{"compound": "amorphous SiO2 with 4.1 OH/nm²", "system": "reaction O-SiH2(NEt2)* + H2O → O-SiH2(OH)* + HNEt2 (co-reactant's ligand exchange; following O-H* + SiH2(NEt2)2 → O-SiH2(NEt2)* + HNEt2; the grafted Si is bonded to one O of the surface), 1.45 nm² surface cell", "method": "r2SCAN+rVV10", "remark": "one patch of a glass that a learned potential made", "d_Si-O (new bond, final state) [angstrom]": 1.66}